DFT results

We ran MACE-MPA-0 (machine-learned potential) on the chromium cobalt nickel boride CrCoNi2B4 [No. 6] (-1.5% (001) biaxial strain) and found that its strain energy is 4.464 meV/atom and its direction-averaged in-plane stress σip (positive for tension) is -6.037 GPa.

When Ni7Ge2Si2 [No. 156] (at p = 4 GPa) is calculated with DFT (PBEsol), the a is 3.863 Å, the c lattice constant is 9.706 Å, the D_calc is 8.107 g cm⁻³, the average nearest-neighbor distance is 2.292 Å, the shortest center-to-vertex distance in the Ge coordination polyhedron is 2.230 Å and the longest Ge–neighbour distance in the first coordination sphere is 2.655 Å.